Relaxed structures from a DFT study of the aqueous cleavage of the Si-O bond of Si(OH)2-O in the ring Si(OH)2O(SiH2O)2 (a cluster model of strained SiO2) by two HF; 3 further explicit waters, its parts already together

They can include metastable forms and fragments. Learned potentials proposed many of the starting structures.

The reactants' complex (2 F, 14 H, 8 O and 3 Si atoms, singlet), relaxed in B3LYP-D4 in a continuum of water:
27
pbc="F F F"
O 0.726 -1.688 -0.936
Si 1.125 -0.118 -0.939
O 0.166 0.785 -1.88
O 1.097 0.472 0.619
Si 2.269 1.114 1.615
O 3.669 1.12 0.75
Si 4.065 0.634 -0.777
O 2.67 0.044 -1.433
F -1.896 -2.17 -1.263
F -2.363 -0.086 -2.075
O -2.881 1.543 -0.011
O -1.429 0.336 1.669
O -2.051 -2.101 1.412
H -0.212 -1.96 -1.067
H -0.776 0.53 -2.021
H 2.413 0.249 2.799
H 1.889 2.492 1.97
H 5.073 -0.439 -0.712
H 4.53 1.792 -1.562
H -2.175 -1.143 -1.68
H -2.813 0.972 -0.814
H -2.045 0.856 1.006
H -3.82 1.548 0.233
H -0.501 0.41 1.325
H -1.698 -0.67 1.605
H -2.087 -2.218 0.432
H -2.944 -2.302 1.736

The products' complex (2 F, 14 H, 8 O and 3 Si atoms, singlet), relaxed in B3LYP-D4 in a continuum of water:
27
pbc="F F F"
O 0.331 -2.442 -0.585
Si -1.178 -1.893 -0.386
O -1.441 -1.214 1.063
O -1.656 -0.87 -1.542
Si -1.405 0.494 -2.421
O 0.125 1.023 -2.194
Si 1.731 0.707 -2.062
O 2.014 -0.346 -0.825
F 0.03 2.54 1.181
F -2.116 -3.188 -0.525
O -2.084 1.4 1.33
O 0.394 -1.298 2.902
O 1.887 0.635 1.639
H 1.047 -1.76 -0.668
H -0.75 -1.318 1.795
H -2.33 1.541 -1.949
H -1.617 0.16 -3.843
H 2.199 0.041 -3.292
H 2.41 1.993 -1.808
H 2.029 0.017 0.108
H -0.881 2.063 1.219
H -2.696 1.668 0.626
H -1.925 0.428 1.203
H 1.026 -0.636 2.529
H 0.885 -2.134 2.934
H 1.271 1.397 1.546
H 2.702 0.992 2.026

The reactants' complex (2 F, 14 H, 8 O and 3 Si atoms, singlet), relaxed in B3LYP-D4 in a continuum of water:
27
pbc="F F F"
O 0.461 0.785 1.777
Si 0.073 -0.686 1.17
O -1.521 -0.737 0.967
O 0.517 -1.893 2.173
Si 1.497 -3.219 2.043
O 2.119 -3.168 0.514
Si 1.939 -2.131 -0.752
O 0.907 -0.932 -0.236
F -1.962 0.765 -2.823
F 0.514 3.437 -1.197
O -2.793 1.253 -0.299
O 0.368 0.981 -2.288
O -0.893 2.944 0.666
H 1.393 1.015 1.925
H -2.021 -0.008 0.507
H 0.695 -4.443 2.213
H 2.588 -3.121 3.028
H 3.237 -1.525 -1.095
H 1.327 -2.834 -1.893
H -0.953 0.85 -2.603
H -0.11 3.245 -0.372
H -2.649 1.107 -1.262
H -3.749 1.357 -0.174
H 0.504 1.887 -1.922
H 0.581 0.362 -1.559
H -1.672 2.444 0.309
H -0.398 2.265 1.181

An intermediate (2 F, 14 H, 8 O and 3 Si atoms, singlet), relaxed in B3LYP-D4 in a continuum of water:
27
pbc="F F F"
O 0.442 -0.62 -2.08
Si 0.928 -1.076 -0.533
O -0.121 -1.784 0.583
O 2.526 -0.86 -0.116
Si 3.573 0.257 0.443
O 2.677 1.462 1.134
Si 1.03 1.571 1.176
O 0.41 0.526 0.075
F -3.472 0.245 1.174
F 1.304 -2.656 -1.132
O -2.009 0.249 -2.859
O -1.815 -0.933 2.356
O -1.973 1.309 -0.572
H 0.63 -1.317 -2.727
H -2.697 -0.307 1.757
H 4.371 0.824 -0.664
H 4.445 -0.35 1.469
H 0.572 1.23 2.543
H 0.622 2.944 0.817
H -1.039 0.983 -0.313
H -2.128 0.93 -1.526
H -1.088 -0.081 -2.696
H -1.938 0.884 -3.589
H -1.362 -0.342 2.98
H -2.628 0.893 0.077
H -1.121 -1.229 1.681
H -0.139 -2.752 0.541

An intermediate (2 F, 14 H, 8 O and 3 Si atoms, singlet), relaxed in B3LYP-D4 in a continuum of water:
27
pbc="F F F"
O -0.022 -0.138 -2.107
Si 0.828 -0.436 -0.687
O 0.096 -1.377 0.59
O 2.41 0.057 -0.515
Si 3.271 1.326 0.053
O 2.216 2.466 0.613
Si 0.559 2.382 0.657
O 0.127 0.953 0.037
F -3.383 0.631 0.215
F 1.36 -1.937 -1.301
O 0.101 -3.953 0.715
O -1.769 -0.51 2.07
O -2.411 1.038 -1.946
H 0.067 -0.823 -2.786
H -2.378 -0.049 1.448
H 4.075 1.908 -1.041
H 4.136 0.879 1.165
H 0.119 2.503 2.064
H 0.014 3.5 -0.146
H -2.948 0.814 -0.705
H -2.276 1.991 -2.076
H -0.107 -4.37 -0.137
H -0.589 -4.268 1.322
H -1.47 0.173 2.69
H -1.505 0.623 -2.018
H -0.629 -0.987 1.218
H 0.107 -2.395 0.606
